KLa3In2Te3 (space group P3m1, trigonal); r²SCAN+rVV10; formation energy per atom -1.41 eV/atom